Compound  Space group  System  Functional  Work function [eV]
ThPd6Sn  Fm-3m  (110) surface  r²SCAN  3.88
Na₃PtAg₂Sn₃ (1 0 0)  Cmc2₁  -  r²SCAN  3.83
Ni₃CoTe₈ (101̄1)  R3̄m  treated as non-magnetic  r²SCAN  4.65
Mg₂Ni₃Pt (213̄0)  P6₃/mmc  -  r²SCAN  3.99
Pd₃Pb₃Bi₄ (21̄1̄3)  R3̄  -  r2SCAN+rVV10  4.25
TiPd₄Zn₃ (1 0 0)  P2₁  -  r²SCAN  4.74
ZrFe₃ (101̄7)  R3̄m  -  r²SCAN  3.97
KHf₂As₃ (011̄2)  P3̄m1  -  r2SCAN+rVV10  4.01